Calculated properties

## ordered Hf2.5Zr0.5ZnO (space group Amm2)
HSE results
electronic density of states near the Fermi level (within about 0.2 eV): 0.389 states/eV per atom

## ZnCN2 (space group I-42d)
HSE06@PBE results
theoretical min. direct gap: 5.297 eV